Calculated properties

crystal; system; method; remark; A_iso(⁶⁹Ga) [MHz]; dipolar hyperfine coupling T(⁶⁹Ga) (A∥ = A_iso + 2T) [MHz]
hexagonal GaN; Mn atom occupying a Ga lattice site neighboring Be at an interstitial site, charge +2, spin 2, about Cs symmetry, nucleus: Ga with 4 N at 1.93 to 1.97 Å, 3.2 Å from the atom with the most spin, mean of 2 alike; PBEsol on HSE06 geometries; the isotropic part lacks core polarization; 20.5; 1.50
monoclinic Ga2O3; K atom occupying a Ga lattice site, charge -1, spin 1/2, on the Ga site with 6 O at a mean 2.00 Å, about C1 symmetry, nucleus: Ga with 6 O at 1.93 to 2.08 Å, 3.26 Å from the atom with the most spin; HSE06; "this charge is never the stable one; the isotropic part lacks core polarization"; -12.1; 0.38